Calculated properties

[r2SCAN meta-GGA] K2Pt3Au (Cmcm): net magnetic moment μ = 0.0 Bohr magnetons per atom
[r2SCAN with spin-orbit coupling] Li2CaSn (Fm-3m): energy gap from the r2SCAN meta-GGA with spin-orbit interaction = 0.00 eV
[r2SCAN meta-GGA] NaMo2OF5 (C2): enthalpy of formation = -2.4 eV/atom
[RPBE] Cu2Ni(CN)3 (Cmc21), compare: elements: GGA-RPBE energy gap = 0.09 eV